Simulation summary

Within r2SCAN with spin–orbit coupling, n-type carriers in SrGa4O7 (C2/c, #15) is found to have a highest power factor over relaxation time (300 K) of 2.5 ×10¹⁰ W/(m K² s), a highest power factor over relaxation time (600 K) of 7.0 ×10¹⁰ W/(m K² s) and a highest power factor over relaxation time (900 K) of 13 ×10¹⁰ W/(m K² s). N-type carriers in Sr8Cu3In4N5 (Immm, #71) was studied in r2SCAN with spin–orbit coupling (remark: The undoped crystal's own electrons and holes change the coefficient by 10 μV/K or more up to 10²¹ per cm³ at 300 K, up to 10²¹ at 600 K and up to 10²¹ at 900 K, and the second set's often at heavier doping and lower temperature too. Those values, of which some even have their sign reversed, hang on the overlap, and on giving electrons and holes the same relaxation time. r2SCAN can close a real gap), where its highest power factor over relaxation time (300 K) equals 1.9 ×10¹⁰ W/(m K² s) and its highest power factor over relaxation time (600 K) equals 0.26 ×10¹⁰ W/(m K² s). Within HSE06 with spin–orbit coupling, valence-band holes in monazite-type SrSeO4 (remark: The holes are so heavy that they may hop rather than move in bands, which the calculation assumes) is found to have a highest power factor over relaxation time (300 K) of 7.8 ×10¹⁰ W/(m K² s), a highest power factor over relaxation time (600 K) of 8.8 ×10¹⁰ W/(m K² s) and a highest power factor over relaxation time (900 K) of 8.8 ×10¹⁰ W/(m K² s). Within HSE06 hybrid DFT, n-type carriers in TlTmS2 (R-3m, #166) is found to have a highest power factor over relaxation time (300 K) of 12 ×10¹⁰ W/(m K² s), a highest power factor over relaxation time (600 K) of 34 ×10¹⁰ W/(m K² s) and a highest power factor over relaxation time (900 K) of 59 ×10¹⁰ W/(m K² s). Valence-band holes in YAuGe (P63mc, #186) was studied in HSE06 with spin–orbit coupling, where its highest power factor over relaxation time (300 K) equals 0.99 ×10¹⁰ W/(m K² s), its highest power factor over relaxation time (600 K) equals 4.1 ×10¹⁰ W/(m K² s) and its highest power factor over relaxation time (900 K) equals 9.1 ×10¹⁰ W/(m K² s). Within HSE06 with spin–orbit coupling, valence-band holes in SrLaMgNbO6 (I-4, #82) is found to have a highest power factor over relaxation time (300 K) of 24 ×10¹⁰ W/(m K² s), a highest power factor over relaxation time (600 K) of 37 ×10¹⁰ W/(m K² s) and a highest power factor over relaxation time (900 K) of 41 ×10¹⁰ W/(m K² s). Within r2SCAN with spin–orbit coupling, n-type carriers in YWN3 (R3c, #161) is found to have a highest power factor over relaxation time (300 K) of 24 ×10¹⁰ W/(m K² s), a highest power factor over relaxation time (600 K) of 45 ×10¹⁰ W/(m K² s) and a highest power factor over relaxation time (900 K) of 62 ×10¹⁰ W/(m K² s). Electrons in Ruddlesden-Popper Sr2HfO4 (I4/mmm) was studied in HSE06 with spin–orbit coupling, where its highest power factor over relaxation time (300 K) equals 8.7 ×10¹⁰ W/(m K² s), its highest power factor over relaxation time (600 K) equals 20 ×10¹⁰ W/(m K² s) and its highest power factor over relaxation time (900 K) equals 33 ×10¹⁰ W/(m K² s). Valence-band holes in SrRh2Ga2 (Fddd, #70) was studied in r2SCAN with spin–orbit coupling (remark: The undoped crystal's own electrons and holes change the coefficient by 10 μV/K or more up to 10¹⁹ per cm³ at 300 K, up to 10²⁰ at 600 K and up to 10²¹ at 900 K, and the second set's often at heavier doping and lower temperature too. Those values, of which some even have their sign reversed, hang on the gap, and on giving electrons and holes the same relaxation time. HSE06 gives these bands a gap of 0.05 eV), where its highest power factor over relaxation time (300 K) equals 40 ×10¹⁰ W/(m K² s), its highest power factor over relaxation time (600 K) equals 86 ×10¹⁰ W/(m K² s) and its highest power factor over relaxation time (900 K) equals 87 ×10¹⁰ W/(m K² s). Within r2SCAN with spin–orbit coupling, n-type carriers in Mg3Sn2O7 (Cmc21, #36) is found to have a highest power factor over relaxation time (300 K) of 2.3 ×10¹⁰ W/(m K² s), a highest power factor over relaxation time (600 K) of 6.5 ×10¹⁰ W/(m K² s) and a highest power factor over relaxation time (900 K) of 12 ×10¹⁰ W/(m K² s). Within HSE06 with spin–orbit coupling, n-type carriers in AgAuP3 (C2/m, #12) is found to have a highest power factor over relaxation time (with a coefficient of at least 100 microvolt per K, 300 K) of 3.5 ×10¹⁰ W/(m K² s), a highest power factor over relaxation time (with a coefficient of at least 100 microvolt per K, 600 K) of 9.3 ×10¹⁰ W/(m K² s) and a highest power factor over relaxation time (with a coefficient of at least 100 microvolt per K, 900 K) of 33 ×10¹⁰ W/(m K² s). Holes in KTlO2 (R-3m) was studied in HSE06 with spin–orbit coupling, where its highest power factor over relaxation time (300 K) equals 47 ×10¹⁰ W/(m K² s), its highest power factor over relaxation time (600 K) equals 68 ×10¹⁰ W/(m K² s) and its highest power factor over relaxation time (900 K) equals 71 ×10¹⁰ W/(m K² s). N-type carriers in Ba(NH3)(BH4)2 (Pnma, #62) was studied in HSE06 with spin–orbit coupling, where its highest power factor over relaxation time (300 K) equals 13 ×10¹⁰ W/(m K² s), its highest power factor over relaxation time (600 K) equals 18 ×10¹⁰ W/(m K² s) and its highest power factor over relaxation time (900 K) equals 18 ×10¹⁰ W/(m K² s). Within HSE06 with spin–orbit coupling, n-type carriers in NbOI3 (C2, #5) is found to have a highest power factor over relaxation time (300 K) of 8.0 ×10¹⁰ W/(m K² s), a highest power factor over relaxation time (600 K) of 9.5 ×10¹⁰ W/(m K² s) and a highest power factor over relaxation time (900 K) of 9.7 ×10¹⁰ W/(m K² s). Within HSE06 with spin–orbit coupling, n-type carriers in MgHgZn2S4 (I-42m, #121) is found to have a highest power factor over relaxation time (300 K) of 1.9 ×10¹⁰ W/(m K² s), a highest power factor over relaxation time (600 K) of 5.1 ×10¹⁰ W/(m K² s) and a highest power factor over relaxation time (900 K) of 9.0 ×10¹⁰ W/(m K² s). Within HSE06 with spin–orbit coupling, holes in TaNiB2 (Pnma) is found to have a highest power factor over relaxation time (300 K) of 0.69 ×10¹⁰ W/(m K² s), a highest power factor over relaxation time (600 K) of 2.8 ×10¹⁰ W/(m K² s) and a highest power factor over relaxation time (900 K) of 4.3 ×10¹⁰ W/(m K² s).